Simulation summary

| Compound | Functional | Remark | Electron barrier [eV] | Hole barrier [eV] |
|---|---|---|---|---|
| V2GaC(0001)/YPO4(110) | r2SCAN+rVV10 with HSE06 band edges | this method failed a lab check: a barrier's change between two metals on one substrate | 2.46 | 5.41 |
| 1L WS2 contacted by Zr(10-10) | r2SCAN+rVV10 with HSE06 band edges | this method failed a lab check: a barrier's change between two contacts, against spectra | 0.691 | 1.375 |